{"compound": "initially bare β-Si3N4(10-10), after adsorbing 4.5 Cl per nm²", "system": "1.32 nm² cell", "method": "rev-vdW-DF2//r2SCAN+rVV10", "remark": "a rebuilt layer, which a real surface needn't reach", "shift of the vacuum level from the unmodified surface, relative to the potential deep in the slab [eV]": 0.14}
{"compound": "initially bare GaN(10-10), after replacing 2 N by 3 O at 4.1 places per nm²", "system": "in-plane supercell area: 0.99 nm2", "method": "RPBE//r2SCAN+rVV10", "shift of the vacuum level from the unmodified surface, relative to the potential deep in the slab [eV]": 1.21}